Task: estimate the HSE06 ΔSCF on r2SCAN geometries result for Hg on In's site in bixbyite In2O3 [Ia-3] (charge +1, on the In site with 6 O at 2.13 to 2.23 Å, atom: In with 6 O at 2.11 to 2.27 Å, 3.4 Å from the defect) (remark: such values missed their lab check, which had only other elements).
Answer: core-level In 3d binding-energy shift (relative to the same site in the perfect crystal) 0.52 eV and core-level In 3d binding-energy shift (relative to the mean over In's sites in the perfect crystal) 0.53 eV

Q: What does r2SCAN ΔSCF give for an In atom (with a share of the trapped electrons; neighbours O at 2.04, 2.11, 2.18 and 2.35 Å; nearest metal In at 2.94 Å; 2.14 Å from the defect) at an O vacancy (charge 0; the missing O was bonded to 4 In; nearest metals In at 1.9 Å, In at 2.1 Å, In at 2.2 Å, Ga at 3.3 Å and In at 3.6 Å) in In-Ga-O in the amorphous phase (In:Ga at. ratio 1:2) (remark: not checked against measurements; a learned potential made the glass)?
A: The core-level In 3d binding-energy shift (relative to its element's mean in the defect-free film) is -0.26 eV.

Task: estimate the r2SCAN ΔSCF result for an In atom (with a share of the trapped electrons; neighbours O at 2.15, 2.21, 2.30 and 2.33 Å; nearest metal Zn at 2.58 Å; 1.74 Å from the defect) at an O vacancy (charge 0; the missing O was bonded to 2 In and 2 Zn; nearest metals In at 1.7 Å, Zn at 1.8 Å, In at 2.4 Å, Ga at 3.0 Å and Zn at 3.5 Å) in amorphous InGaZnO4 (remark: not checked against measurements; a learned potential made the glass; includes a lasting rearrangement of the glass).
Answer: core-level In 3d binding-energy shift (relative to its element's mean in the defect-free film) -0.70 eV

Task: estimate the LAK ΔSCF on r2SCAN geometries result for an In atom (with a share of the trapped electrons; neighbours O at 2.13, 2.14, 2.15, 2.24 and 2.49 Å; nearest metal Ga at 2.92 Å; 2.0 Å from the defect) at an O vacancy (charge 0; the missing O was bonded to 2 In and 2 Ga; nearest metals In at 2.0 Å, In at 2.0 Å, Ga at 2.1 Å, Ga at 2.5 Å and Ga at 3.1 Å) in In-Ga-O in the amorphous phase (In:Ga at. ratio 1:5) (remark: not checked against measurements; a learned potential made the glass).
Answer: core-level In 3d binding-energy shift (relative to its element's mean in the defect-free film) -0.71 eV

Q: What does r2SCAN ΔSCF give for an In atom (with a share of the trapped electrons; neighbours O at 2.12, 2.15, 2.22 and 2.23 Å; nearest metal In at 3.11 Å; 2.85 Å from the defect) at interstitial H (charge -1; as a hydroxyl; nearest metals In at 2.6 Å, In at 2.7 Å, In at 2.8 Å, In at 2.9 Å and In at 2.9 Å) in In-Zn-O in the amorphous phase (In:Zn at. ratio 5:1) (remark: not checked against measurements; a learned potential made the glass; it may ionize in a larger cell; metals trap two of the electrons, and in HSE06 such forms are almost never as stable as charge +1; includes a lasting rearrangement of the glass; without the cell's charged background, about 0.2 eV higher per unit of positive charge)?
A: The core-level In 3d binding-energy shift (relative to its element's mean in the defect-free film) is -0.61 eV.

Task: estimate the HSE06 ΔSCF on r2SCAN geometries result for an In atom (neighbours O at 2.11, 2.15, 2.16, 2.18 and 2.18 Å; nearest metal Ga at 3.06 Å) in In-Ga-Zn oxide (amorphous, 2:2:1 metal atomic ratio) (melt-quench model no. 2, without defects) (remark: not checked against measurements; a learned potential made the glass).
Answer: core-level In 3d binding-energy shift (relative to its element's mean in the defect-free film) 0.38 eV

Task: estimate the HSE06 ΔSCF on r2SCAN geometries result for an In atom (with a share of the trapped electrons; neighbours O at 2.10, 2.17, 2.24 and 2.35 Å; nearest metal In at 2.91 Å; 3.29 Å from the defect) at interstitial H (charge -1; as a hydroxyl; nearest metals Zn at 2.4 Å, Ga at 2.9 Å, In at 2.9 Å, In at 2.9 Å and In at 3.0 Å) in amorphous In-Ga-Zn oxide (In:Ga:Zn = 2:1:1) (remark: not checked against measurements; a learned potential made the glass; it may ionize in a larger cell; metals trap two of the electrons, and in HSE06 such forms are almost never as stable as charge +1; without the cell's charged background, about 0.2 eV higher per unit of positive charge).
Answer: core-level In 3d binding-energy shift (relative to its element's mean in the defect-free film) -0.66 eV

Task: estimate the HSE06 ΔSCF on r2SCAN geometries result for an In atom (with a share of the trapped electrons; neighbours O at 2.14, 2.15, 2.20 and 2.34 Å; nearest metal Ga at 2.69 Å; 1.87 Å from the defect) at an O vacancy holding one H (charge -1; as H on metal; the missing O was bonded to 1 In, 1 Ga and 2 Zn; nearest metals Ga at 1.5 Å, In at 1.9 Å, Zn at 2.2 Å, In at 3.0 Å and In at 3.6 Å) in In-Ga-Zn oxide (amorphous, 2:1:2 metal atomic ratio) (remark: not checked against measurements; a learned potential made the glass; metals trap two of the electrons, and in HSE06 such forms are almost never as stable as charge +1; without the cell's charged background, about 0.2 eV higher per unit of positive charge).
Answer: core-level In 3d binding-energy shift (relative to its element's mean in the defect-free film) -0.23 eV